rev-vdW-DF2 gives the reaction Mo(N(CH3)2)2(NH3)* → Mo(N(CH3)2)(NH3)* + N(CH3)2* on Mo/N-terminated β-Mo2N(001) (remark: this method puts whole depositions too far uphill) a surface reaction energy ΔE, each adsorbate in its own cell of 0.75 eV.
scalar-relativistic r²SCAN predicts that an isolated Ni⁰–Tc⁰ atom pair (lowest state found, positive when the dipole vector (− to +) points toward Tc) has a μ at 0.3 Å separation of 0.05 D, a μ at 0.35 Å separation of 0.62 D, a μ at 0.4 Å separation of 1.35 D, a μ at 0.45 Å separation of 1.45 D, a μ at 0.5 Å separation of 2.01 D and a μ at 0.6 Å separation of 2.73 D.
PBEsol gives an ordered substitutional alloy with In occupying 1/4 of the Ga sites in gallium nitride (P63mc) (wurtzite phase, neutral Ga3InN4 cell with P3m1 symmetry, In ordered in complete (0001) layers) a mean lattice parameter ⟨a⟩ (host-cell basis) of 3.266 angstrom and an average lattice parameter c referred to the host unit cell of 5.359 angstrom.
RPBE on rescaled rev-vdW-DF2 geometries gives Ta-doped Ir(111) (one substitutional dopant, site 4.4 Å below the surface) (remark: the same calculation in rev-vdW-DF2 missed its lab check on pure metals) a substitutional formation energy E_form (Ta supplied by solid tantalum, Ir removed to solid iridium) of -2.19 eV.
one-shot HSE06 on r²SCAN+rVV10 orbitals and geometries gives an unsupported (-111) nanosheet comprising 6 cationic layers of m-HfO2 (P21/c) (bare slab, 1 Be_Hf + 1 V_O per 44 Å² cell, Be in the middle layers) (remark: not checked against measurements) a solution energy (taking up wurtzite BeO and giving off monoclinic HfO2) of 3.060 eV per Be.
HSE06 (partly with r²SCAN force constants) + T-matrix gives Gd on Mg's site in MgO (Fm-3m) (charge +1) (remark: not checked against measurements; the defect's scattering is probably a little low; a weak resonance can come from the cell's size) a resonant frequency of phonon–defect scattering of 3.8 THz.
PBE0-D3(BJ) predicts that gaseous [Ga(SMe)3]2 has a μ of 3.02 D, an energy of the highest occupied molecular orbital of -6.69 eV, a computed HOMO–LUMO gap of 5.91 eV, a zero point energy of 624.4 kJ/mol, a standard-state entropy at 298 K of 718 J/(mol K) and a harmonic vibrational frequency of the most intense IR band of 422 cm⁻¹.
optB88-vdW//rev-vdW-DF2 predicts that CO2 adsorbed on Rh(111) with an F precoverage of 11.9 nm⁻² (surface cell area 1.01 nm²) (remark: the same calculation in rev-vdW-DF2 missed its lab check on clean surfaces) has an adsorption energy (negative values indicate binding) of -0.45 eV.
r²SCAN+rVV10 gives initially bare Ge(100), with buckled dimers (p(2×2)), after adsorbing 4.7 HBr per nm² (1.28 nm² cell) (remark: a rebuilt layer, which a real surface needn't reach) an average Bader charge, before surface modification, on surface Ge atoms that receive 1 added Br of 0.07 e, a mean atoms-in-molecules (AIM) Bader charge after the modification for surface Ge having 1 added Br in its coordination shell of 0.41 e, an initial mean bond distance to back-bonded Ge neighbours, intact bonds, for surface Ge that takes up 1 added Br of 2.500 angstrom and an average length of the unbroken Ge–Ge back bonds after surface modification, for surface Ge atoms with 1 added Br attached of 2.480 angstrom.
RPBE ΔSCF on r²SCAN+rVV10 geometries gives a C atom (in C2H3O; bonded to 3 H and C) of reacted MeCHO (split into C2H3O (on Ru) and H (on Ru)) on clean Ru(0001) (surface coverage 0.99 nm⁻²) (remark: other products may be lower) a C 1s core-electron binding energy (CEBE) from EF on a scale anchored to one measured line of 284.45 eV.
RPBE gives adsorbed Au cluster of size n = 5 on Mo(110) (best structure from the search, no reaction with the substrate) (remark: the same calculation in r2SCAN+rVV10 missed its lab check) a cluster binding energy per atom vs. separated adatoms on the surface (positive = bound) of -0.01 eV, an excess energy per atom relative to the bulk metal of -0.68 eV, an Eb/n relative to isolated gas-phase atoms (positive = bound) of 3.13 eV and a ΔE of fission into supported clusters of size 3 and 2 of 0.07 eV.
PBEsol predicts that polar orthorhombic (Pca21) HfO2 with In on 12.5% of the cation sites and Ta on 12.5% of the cation sites (zero pressure, single Hf24In4Ta4O64 SQS realization, uniform (no nucleation or domain walls) switching through the tetragonal phase) (remark: the same calculation in r2SCAN+rVV10 missed its lab check; the tetragonal structure is no minimum here, so the path may pass by others; real films switch at far lower fields) has an intrinsic switching field from the maximum slope of the energy path, forward of 14.8 MV/cm and a theoretical intrinsic coercivity from the steepest slope of the polarization-reversal path, backward of 14.7 MV/cm.
r2SCAN gives the 180° domain wall on (100) in polar orthorhombic (Pca21) Hf0.5Zr0.5O2 (with the tetragonal pattern reversed and the polar layers in register, cations ordered in planes that alternate along c, at +1% biaxial strain across the polar axis) (remark: not checked against measurements) an areal energy density of the domain wall of 320.2 mJ/m², an activation energy for concerted one-step motion of the full wall with oxygen crossing the cation plane of 26.0 mJ/m² and a change in polarisation across the wall, with O crossing the cation plane of 140.5 μC/cm².
CCSD(T)//ωB97X-D3(BJ) gives electron-induced heterolytic cleavage of gas-phase Ta(NH2) into the Ta cation and the NH2 anion (remark: not checked against measurements; an atom's spin-orbit lowering may be too small) a thermochemical onset at 0 K of 10.81 eV.
r2SCAN predicts that a Ga atom (bonded to 4 O at 1.80 to 1.91 Å) in amorphous In-Ga-Zn-O (In:Ga:Zn = 3:2:1) (pristine, quenched model 2) (remark: such values missed their lab check; a learned potential made the glass) has a C_Q (e²qQ/h) of ⁷¹Ga of -20.9 MHz and an EFG tensor asymmetry of 0.35.
r²SCAN with HSE06 band edges gives an Ir_Sn center in cassiterite (tin dioxide) (remark: a charge may not be stable; the carriers may be the host's own) a highest thermodynamically stable charge state of 3 e.